Calculated properties

Compound & Symmetry & Case & Method & Result \\
\hline
orthorhombic Sb$_2$Se$_3$ & Pnma & P$_{\mathrm{i}}$ & r²SCAN+rVV10 & Bader charge of the P atom in charge state +3 0.23 e; Bader charge of the P atom in charge state -1 -0.38 e \\
rhombohedral GaInO$_4$Zn & R3m & P$_{\mathrm{O}}$, site 3a, first coordination shell 3 × Ga, average site–Ga distance 1.91 Å & r2SCAN & Bader charge of the P atom in charge state +7 3.88 e; Bader charge of the P atom in charge state +5 3.87 e \\